Computed values

formula & case & functional & remark & result \\
\hline
In₂O₃ in the amorphous state & In atom (bonded to 6 O; to 5 O without the defect; 2.87 Å from the defect) at interstitial H (charge -1; as a hydroxyl; nearest metals In at 2.7 Å, In at 2.9 Å, In at 2.9 Å, In at 3.0 Å and In at 3.2 Å) & DFT-r2SCAN & not checked against measurements; a learned potential made the glass; the structure isn't a minimum in HSE06; it may ionize in a larger cell; metals trap two of the electrons, and in HSE06 such forms are almost never as stable as charge +1; includes a lasting rearrangement of the glass; without the cell's charged background, about 0.2 eV higher per unit of positive charge; with the core hole its sign may differ & initial-state In 1s binding-energy shift (relative to its element's mean in the defect-free film) -0.19 eV; initial-state In 1s binding-energy shift (relative to the same atom without the defect) 0.05 eV \\
reduced-density amorphous InGaZnO₄ (ρ = 5.24 g cm⁻³) & In atom (bonded to 5 O; 2.99 Å from the defect) at interstitial H (charge -1; as H on metal; nearest metals Zn at 1.7 Å, Zn at 1.8 Å, Zn at 2.9 Å, In at 3.0 Å and Ga at 3.6 Å) & DFT-r2SCAN & not checked against measurements; a learned potential made the glass; usually not the lowest form at this charge; includes a lasting rearrangement of the glass; without the cell's charged background, about 0.2 eV higher per unit of positive charge; with the core hole its sign may differ & initial-state In 1s binding-energy shift (relative to its element's mean in the defect-free film) 0.23 eV; initial-state In 1s binding-energy shift (relative to the same atom without the defect) -0.07 eV \\
amorphous In-Ga-Zn-O (In:Ga:Zn = 1:1:2) & In atom (bonded to 6 O; 3.62 Å from the defect) at interstitial H (charge -1; as H on metal; nearest metals In at 1.8 Å, In at 2.0 Å, In at 2.9 Å, Zn at 3.0 Å and Zn at 3.0 Å) & DFT-r2SCAN & not checked against measurements; a learned potential made the glass; usually not the lowest form at this charge; includes a lasting rearrangement of the glass; without the cell's charged background, about 0.2 eV higher per unit of positive charge; with the core hole its sign may differ & initial-state In 1s binding-energy shift (relative to its element's mean in the defect-free film) 0.01 eV; initial-state In 1s binding-energy shift (relative to the same atom without the defect) 0.12 eV \\
amorphous In-Ga-Zn-O (In:Ga:Zn = 5:1:3) & In atom (bonded to 5 O; 3.51 Å from the defect) at an O vacancy holding one H (charge +1; as H on metal; the missing O was bonded to 3 In and 1 Zn; nearest metals In at 1.9 Å, In at 2.5 Å, In at 2.5 Å, Zn at 2.6 Å and In at 3.3 Å) & DFT-r2SCAN & not checked against measurements; a learned potential made the glass; includes a lasting rearrangement of the glass; without the cell's charged background, about 0.2 eV higher per unit of positive charge; with the core hole its sign may differ & initial-state In 1s binding-energy shift (relative to its element's mean in the defect-free film) 0.31 eV; initial-state In 1s binding-energy shift (relative to the same atom without the defect) -0.11 eV \\
amorphous In-Ga-Zn-O (In:Ga:Zn = 2:1:3) & In atom (bonded to 5 O; 2.71 Å from the defect) at interstitial H (charge +1; as a hydroxyl; nearest metals Zn at 2.4 Å, Zn at 2.4 Å, In at 2.7 Å, In at 2.8 Å and In at 2.8 Å) & DFT-r2SCAN & not checked against measurements; a learned potential made the glass; without the cell's charged background, about 0.2 eV higher per unit of positive charge; with the core hole its sign may differ & initial-state In 1s binding-energy shift (relative to its element's mean in the defect-free film) 0.20 eV; initial-state In 1s binding-energy shift (relative to the same atom without the defect) 0.42 eV \\
amorphous In-Zn-O with In:Zn = 1:2 & In atom (bonded to 6 O; 2.91 Å from the defect) at interstitial H (charge -1; as a hydroxyl; nearest metals Zn at 2.5 Å, Zn at 2.5 Å, Zn at 2.7 Å, In at 2.9 Å and Zn at 3.1 Å) & DFT-r2SCAN & not checked against measurements; a learned potential made the glass; it may ionize in a larger cell; metals trap two of the electrons, and in HSE06 such forms are almost never as stable as charge +1; includes a lasting rearrangement of the glass; without the cell's charged background, about 0.2 eV higher per unit of positive charge; with the core hole its sign may differ & initial-state In 1s binding-energy shift (relative to its element's mean in the defect-free film) 0.20 eV; initial-state In 1s binding-energy shift (relative to the same atom without the defect) 0.10 eV \\
amorphous In-Ga-Zn-O (In:Ga:Zn = 1:3:6) & In atom (with a share of the trapped electrons; neighbours O at 2.14, 2.20, 2.27 and 2.35 Å; nearest metal Zn at 2.58 Å; 3.4 Å from the defect) at an O vacancy holding one H (charge -1; as H on metal; the missing O was bonded to 1 In, 1 Ga and 1 Zn; nearest metals Ga at 2.1 Å, Zn at 2.3 Å, Zn at 3.1 Å, In at 3.4 Å and Zn at 3.5 Å) & DFT-r2SCAN & not checked against measurements; a learned potential made the glass; it may ionize in a larger cell; metals trap two of the electrons, and in HSE06 such forms are almost never as stable as charge +1; without the cell's charged background, about 0.2 eV higher per unit of positive charge; with the core hole its sign may differ & initial-state In 1s binding-energy shift (relative to its element's mean in the defect-free film) -0.21 eV; initial-state In 1s binding-energy shift (relative to the same atom without the defect) -0.12 eV \\
amorphous In-Ga-Zn-O (In:Ga:Zn = 4:1:1) & In atom (bonded to 5 O; 3.89 Å from the defect) at an O vacancy holding one H (charge +1; as H on metal; the missing O was bonded to 3 In and 1 Zn; nearest metals Zn at 1.9 Å, In at 2.1 Å, In at 2.2 Å, In at 2.4 Å and In at 3.6 Å) & DFT-r2SCAN & not checked against measurements; a learned potential made the glass; without the cell's charged background, about 0.2 eV higher per unit of positive charge; with the core hole its sign may differ & initial-state In 1s binding-energy shift (relative to its element's mean in the defect-free film) 0.35 eV; initial-state In 1s binding-energy shift (relative to the same atom without the defect) 0.02 eV \\
amorphous In-Ga-Zn-O (In:Ga:Zn = 2:1:1) & In atom (bonded to 5 O; 2.68 Å from the defect) at interstitial H (charge +1; as a hydroxyl; nearest metals Zn at 2.5 Å, In at 2.7 Å, In at 2.8 Å, In at 3.2 Å and In at 3.2 Å) & DFT-r2SCAN & not checked against measurements; a learned potential made the glass; without the cell's charged background, about 0.2 eV higher per unit of positive charge; with the core hole its sign may differ & initial-state In 1s binding-energy shift (relative to its element's mean in the defect-free film) 0.50 eV; initial-state In 1s binding-energy shift (relative to the same atom without the defect) 0.16 eV \\
amorphous In-Ga-Zn-O (In:Ga:Zn = 10:1:1) & In atom (neighbours O at 2.06, 2.15, 2.20 and 2.23 Å; H at 1.93 Å; nearest metal Zn at 2.95 Å; 1.87 Å from the defect) at an O vacancy holding two H (charge +2; as one H on metal and a hydroxyl; the missing O was bonded to 3 In and 1 Zn; nearest metals In at 1.9 Å, In at 2.3 Å, Zn at 2.6 Å, In at 2.8 Å and In at 3.4 Å) & DFT-r2SCAN & not checked against measurements; a learned potential made the glass; without the cell's charged background, about 0.2 eV higher per unit of positive charge; with the core hole its sign may differ & initial-state In 1s binding-energy shift (relative to its element's mean in the defect-free film) 0.37 eV; initial-state In 1s binding-energy shift (relative to the same atom without the defect) 0.44 eV \\
amorphous In-Ga-Zn-O (In:Ga:Zn = 2:3:1) & In atom (bonded to 5 O and 1 H; to 6 O without the defect; 1.94 Å from the defect) at an O vacancy holding one H (charge +1; as H on metal; the missing O was bonded to 1 In and 2 Ga; nearest metals Ga at 2.0 Å, In at 2.0 Å, Ga at 2.4 Å, Ga at 3.5 Å and Zn at 3.5 Å) & DFT-r2SCAN & not checked against measurements; a learned potential made the glass; without the cell's charged background, about 0.2 eV higher per unit of positive charge; with the core hole its sign may differ & initial-state In 1s binding-energy shift (relative to its element's mean in the defect-free film) 0.40 eV; initial-state In 1s binding-energy shift (relative to the same atom without the defect) 0.36 eV \\
amorphous In-Ga-Zn-O (In:Ga:Zn = 4:2:3) & In atom (bonded to 4 O; to 5 O without the defect; 2.32 Å from the defect) at an O vacancy (charge 0; the missing O was bonded to 1 In, 1 Ga and 1 Zn; nearest metals Ga at 1.6 Å, Zn at 1.7 Å, In at 2.3 Å, In at 3.0 Å and Zn at 3.1 Å) & DFT-r2SCAN & not checked against measurements; a learned potential made the glass; with the core hole its sign may differ & initial-state In 1s binding-energy shift (relative to its element's mean in the defect-free film) 0.69 eV; initial-state In 1s binding-energy shift (relative to the same atom without the defect) 0.46 eV \\
amorphous In-Ga-Zn-O (In:Ga:Zn = 3:2:1) & In atom (bonded to 5 O; 3.79 Å from the defect) at an O vacancy (charge 0; the missing O was bonded to 2 In and 1 Ga; nearest metals In at 1.8 Å, In at 2.3 Å, Ga at 2.6 Å, Ga at 3.0 Å and Ga at 3.3 Å) & DFT-r2SCAN & not checked against measurements; a learned potential made the glass; it may ionize in a larger cell; with the core hole its sign may differ & initial-state In 1s binding-energy shift (relative to its element's mean in the defect-free film) 0.12 eV; initial-state In 1s binding-energy shift (relative to the same atom without the defect) 0.09 eV \\
amorphous In-Ga-Zn-O (In:Ga:Zn = 2:2:1) & In atom (with a share of the trapped electrons; neighbours O at 2.12, 2.16, 2.23, 2.29 and 2.41 Å; nearest metal In at 2.87 Å; 3.69 Å from the defect) at interstitial H (charge -1; as a hydroxyl; nearest metals Ga at 2.6 Å, In at 2.6 Å, Ga at 2.6 Å, In at 2.7 Å and Ga at 3.1 Å) & DFT-r2SCAN & not checked against measurements; a learned potential made the glass; it may ionize in a larger cell; metals trap two of the electrons, and in HSE06 such forms are almost never as stable as charge +1; without the cell's charged background, about 0.2 eV higher per unit of positive charge; with the core hole its sign may differ & initial-state In 1s binding-energy shift (relative to its element's mean in the defect-free film) 0.43 eV; initial-state In 1s binding-energy shift (relative to the same atom without the defect) 0.33 eV \\
amorphous In-Ga-Zn-O (In:Ga:Zn = 5:1:6) & In atom (neighbours O at 2.10, 2.15, 2.19, 2.30, 2.36 and 2.38 Å; nearest metal Zn at 3.07 Å; 2.57 Å from the defect) at interstitial H (charge +1; as a hydroxyl; nearest metals Zn at 2.5 Å, In at 2.6 Å, In at 2.7 Å, In at 3.1 Å and Ga at 3.2 Å) & DFT-r2SCAN & not checked against measurements; a learned potential made the glass; without the cell's charged background, about 0.2 eV higher per unit of positive charge; with the core hole its sign may differ & initial-state In 1s binding-energy shift (relative to its element's mean in the defect-free film) 0.49 eV; initial-state In 1s binding-energy shift (relative to the same atom without the defect) 0.41 eV \\
amorphous In-Ga-O with In:Ga = 3:1 & In atom (bonded to 5 O; to 6 O without the defect; 3.69 Å from the defect) at an O vacancy (charge 0; the missing O was bonded to 2 In and 1 Ga; nearest metals Ga at 1.6 Å, In at 2.2 Å, In at 2.6 Å, Ga at 3.0 Å and In at 3.6 Å) & DFT-r2SCAN & not checked against measurements; a learned potential made the glass; with the core hole its sign may differ & initial-state In 1s binding-energy shift (relative to its element's mean in the defect-free film) 0.10 eV; initial-state In 1s binding-energy shift (relative to the same atom without the defect) -0.10 eV \\
amorphous In-Zn-O with In:Zn = 1:1 & In atom (bonded to 5 O; 3.90 Å from the defect) at an O vacancy (charge +2; the missing O was bonded to 1 In and 3 Zn; nearest metals Zn at 2.3 Å, Zn at 2.3 Å, Zn at 2.5 Å, In at 2.5 Å and Zn at 3.0 Å) & DFT-r2SCAN & not checked against measurements; a learned potential made the glass; without the cell's charged background, about 0.2 eV higher per unit of positive charge; with the core hole its sign may differ & initial-state In 1s binding-energy shift (relative to its element's mean in the defect-free film) 0.26 eV; initial-state In 1s binding-energy shift (relative to the same atom without the defect) 0.23 eV \\
amorphous In-Ga-O with In:Ga = 2:1 & In atom (bonded to 5 O; 3.12 Å from the defect) at an O vacancy holding one H (charge +1; as H on metal; the missing O was bonded to 2 In and 1 Ga; nearest metals In at 2.0 Å, In at 2.1 Å, Ga at 2.8 Å, In at 3.1 Å and Ga at 3.2 Å) & DFT-r2SCAN & not checked against measurements; a learned potential made the glass; includes a lasting rearrangement of the glass; without the cell's charged background, about 0.2 eV higher per unit of positive charge; with the core hole its sign may differ & initial-state In 1s binding-energy shift (relative to its element's mean in the defect-free film) 0.14 eV; initial-state In 1s binding-energy shift (relative to the same atom without the defect) -0.12 eV \\
amorphous In-Ga oxide (In:Ga = 1:1) & In atom (bonded to 5 O; 2.66 Å from the defect) at interstitial H (charge +1; as a hydroxyl; nearest metals In at 2.6 Å, In at 2.7 Å, Ga at 2.8 Å, In at 2.8 Å and Ga at 2.9 Å) & DFT-r2SCAN & not checked against measurements; a learned potential made the glass; without the cell's charged background, about 0.2 eV higher per unit of positive charge; with the core hole its sign may differ & initial-state In 1s binding-energy shift (relative to its element's mean in the defect-free film) 0.07 eV; initial-state In 1s binding-energy shift (relative to the same atom without the defect) 0.56 eV \\
amorphous In-Zn-O with In:Zn = 5:1 & In atom (bonded to 6 O; 2.54 Å from the defect) (the higher in shift of 2 such) at interstitial H (charge +1; as a hydroxyl; nearest metals Zn at 2.2 Å, In at 2.5 Å, In at 2.5 Å, Zn at 2.7 Å and In at 2.8 Å) & DFT-r2SCAN & not checked against measurements; a learned potential made the glass; without the cell's charged background, about 0.2 eV higher per unit of positive charge; with the core hole its sign may differ & initial-state In 1s binding-energy shift (relative to its element's mean in the defect-free film) -0.05 eV; initial-state In 1s binding-energy shift (relative to the same atom without the defect) 0.12 eV \\
amorphous In-Zn-O with In:Zn = 2:1 & In atom (bonded to 5 O; 2.83 Å from the defect) at interstitial H (charge -1; as H on metal; nearest metals Zn at 1.7 Å, In at 2.0 Å, Zn at 2.7 Å, In at 2.8 Å and In at 3.2 Å) & DFT-r2SCAN & not checked against measurements; a learned potential made the glass; usually not the lowest form at this charge; without the cell's charged background, about 0.2 eV higher per unit of positive charge; with the core hole its sign may differ & initial-state In 1s binding-energy shift (relative to its element's mean in the defect-free film) -0.01 eV; initial-state In 1s binding-energy shift (relative to the same atom without the defect) 0.09 eV \\
amorphous In-Ga-Zn-O (In:Ga:Zn = 2:1:2) & In atom (with a share of the trapped electrons; neighbours O at 2.10, 2.14, 2.16 and 2.47 Å; nearest metal Ga at 2.65 Å; 2.58 Å from the defect) at interstitial H (charge -1; as a hydroxyl; nearest metals Zn at 2.3 Å, In at 2.5 Å, Zn at 2.5 Å, In at 2.6 Å and Ga at 2.7 Å) & DFT-r2SCAN & not checked against measurements; a learned potential made the glass; it may ionize in a larger cell; metals trap two of the electrons, and in HSE06 such forms are almost never as stable as charge +1; includes a lasting rearrangement of the glass; without the cell's charged background, about 0.2 eV higher per unit of positive charge; with the core hole its sign may differ & initial-state In 1s binding-energy shift (relative to its element's mean in the defect-free film) -0.15 eV; initial-state In 1s binding-energy shift (relative to the same atom without the defect) 0.31 eV \\
amorphous In-Ga-Zn-O (In:Ga:Zn = 3:1:2) & In atom (bonded to 5 O and 1 H; to 6 O without the defect; 1.95 Å from the defect) at an O vacancy holding one H (charge +1; as H on metal; the missing O was bonded to 2 In and 2 Zn; nearest metals Zn at 1.9 Å, In at 2.1 Å, In at 2.9 Å, Zn at 3.1 Å and Ga at 3.1 Å) & DFT-r2SCAN & not checked against measurements; a learned potential made the glass; without the cell's charged background, about 0.2 eV higher per unit of positive charge; with the core hole its sign may differ & initial-state In 1s binding-energy shift (relative to its element's mean in the defect-free film) 0.07 eV; initial-state In 1s binding-energy shift (relative to the same atom without the defect) 0.18 eV \\
amorphous In-Ga-Zn-O (In:Ga:Zn = 1:1:4) & In atom (neighbours O at 2.12, 2.13, 2.15, 2.22 and 2.46 Å; nearest metal Zn at 2.98 Å), quenched sample no. 1, free of defects & DFT-r2SCAN & not checked against measurements; a learned potential made the glass & initial-state In 1s binding-energy shift (relative to its element's mean in the defect-free film) 0.41 eV \\
amorphous In-Ga-Zn-O (In:Ga:Zn = 1:2:1) & In atom (neighbours O at 2.10, 2.10, 2.10, 2.13 and 2.22 Å; nearest metal Ga at 2.99 Å), quenched sample no. 2, free of defects & DFT-r2SCAN & not checked against measurements; a learned potential made the glass & initial-state In 1s binding-energy shift (relative to its element's mean in the defect-free film) 0.12 eV \\